DFT results

1. S at the Mo(110)/TaN(0001) coincidence interface with Ta-terminated WC-type TaN, one impurity atom per 1.05 nm², near-coincidence match of 15:14 surface cells, in-plane rotation 0.4°, misfit accommodated by straining TaN 1.4% and -0.7%: r2SCAN (remark: this method missed its lab check; an idealized interface, with no sites tried inside the TaN; the host has moments that may be an artifact) change in ideal work of separation per segregant atom, Rice-Wang thermodynamic model, segregant on the TaN fracture surface (negative if embrittling) -4.68 eV, segregation-induced change in W_sep per unit area (solute staying on the TaN fracture surface) -0.71 J m⁻²
2. amine-functionalized monoclinic HfO2(001) bearing 3.8 bridging NH2 and 3.8 bridging OH groups per square nanometer, surface Hf atom (bonded to 6 O, and to O of the adsorbate; 1.6 Å below the adsorbate-free surface's top heavy atom) beside reacted H2O (split into OH (on Hf) and H (on N)), coverage = 0.95/nm2: HSE06 ΔSCF on r²SCAN+rVV10 geometries (remark: its lab check passed, but had no case like this; the surface is metastable, as it has a lower form; other products may be lower; less sure for a transition metal in a compound) Hf 4f7/2 BE shift from the substrate signal 0.14 eV